DFT results

## first transition state for Ga–O bond cleavage in Ga(OH)F(H<sub>2</sub>O)-OGa(OH)<sub>2</sub>(H<sub>2</sub>O) (Ga<sub>2</sub>O<sub>3</sub> cluster model) by HF in water, 3 further explicit waters, etchant at 1 mol/L, a path on which the metal first binds the new group; at this point: Ga-F forms and H transfer
ωB97M-V/SMD//B3LYP-D4 results
Ga-O WBO (bond to leaving group): 0.48
IAO charge on the central Ga atom: 1.39 e
leaving-oxygen IAO charge: -0.83 e
WBI of the forming Ga–F bond: 0.16

## the intermediate in the aqueous cleavage of the Ga-O bond of Ga(OH)2(H2O)-OGa(OH)2(H2O) (a cluster model of Ga2O3) by NH2OH (by its O), 3 further explicit waters, etchant at 1 mol/L, a path on which the metal first binds the new group; at this point: with the bond whole and a new group other than water on the metal
ωB97M-V/SMD//B3LYP-D4 results
Ga-O WBO (bond to leaving group): 0.51
IAO charge on the central Ga atom: 1.37 e
leaving-oxygen IAO charge: -0.83 e

## second transition state in the aqueous cleavage of the Ga-O bond of Ga(OH)2(H2O)-OSn(OH)3 (a cluster model of an oxide of In, Ga, Zn or Sn, such as IGZO or ITO) by HF2⁻, 3 further explicit waters, etchant at 1 mol/L, a path on which the metal first binds the new group; at this point: Ga-F forms and H transfer
ωB97M-V/SMD//B3LYP-D4 results
Ga-O WBO (bond to leaving group): 0.51
IAO charge on the central Ga atom: 1.37 e
leaving-oxygen IAO charge: -0.85 e
WBI of the forming Ga–F bond: 0.10